Calculations on a complex of an aluminum vacancy and magnesium substituting for aluminum in aluminium nitride (charge -1, spin 3/2, about Cs symmetry, nucleus: Al with 4 N at 1.87 to 1.89 Å, 3.74 Å from the atom with the most spin, mean of 2 alike) with r2SCAN on HSE06 geometries yield a ²⁷Al CQ of -3.28 MHz and an integrated spin magnetization in the atom's Voronoi volume of -0.002 electrons.

Calculations on a complex of yttrium substituting for aluminum and calcium substituting for aluminum in α-aluminum(III) oxide (R-3c, rhombohedral) (charge 0, spin 1/2, about C1 symmetry, nucleus: Al with 6 O at 1.81 to 1.98 Å, 1.96 Å from the atom with the most spin) with r2SCAN on HSE06 geometries (remark: the sign means little, as η is near 1) yield a ²⁷Al CQ of 3.52 MHz.